Calculated properties

Q: What does DFT-r2SCAN give for Ba2FeTiO6 (space group No. 225)?
A: The ⟨μ_spin(Fe)⟩ including induced moments is 3.98 μ_B.